{"compound": "monoclinic Li5NpSe5", "space_group": "#12", "method": "DFT (r2SCAN)", "electron m* at 23° relative to the a–b plane normal [m_e]": 0.77, "electron effective mass along the b axis [m_e]": 3.0, "me* (2° from [10−1]) [m_e]": 12}
{"compound": "rhombohedral Zn3ScGaO6", "space_group": "#160", "method": "DFT (r2SCAN)", "electron effective mass in the ab plane [m_e]": 0.31, "electron effective mass along [001] [m_e]": 0.41}
{"compound": "La2ONAt", "space_group": "C2/m", "method": "r²SCAN+rVV10", "me* at 6° from the (100) plane normal [m_e]": 0.42, "electron effective mass along the b axis [m_e]": 0.43, "me* at 6° from c [m_e]": 0.72}
{"compound": "rhombohedral Ca2LaSbO6", "space_group": "#148", "method": "DFT (r2SCAN)", "electron effective mass in the ab plane [m_e]": 0.59, "electron effective mass along [001] [m_e]": 0.57}
{"compound": "tetragonal Li2B4O7", "space_group": "#110", "method": "DFT (r2SCAN)", "electron effective mass in the ab plane [m_e]": 0.75, "electron effective mass along [001] [m_e]": 0.58}
{"compound": "RaCoCl4", "space_group": "I41/amd", "method": "r²SCAN+U+rVV10", "electron effective mass in the ab plane [m_e]": 24}
{"compound": "triclinic C4H8N10O6", "space_group": "#2", "method": "r²SCAN+rVV10", "me* along a [m_e]": 5.3}
{"compound": "orthorhombic NaSrAsO4", "space_group": "#62", "method": "DFT (r2SCAN)", "electron effective mass along [001] [m_e]": 0.46, "me* along a [m_e]": 0.48, "electron effective mass along the b axis [m_e]": 0.52}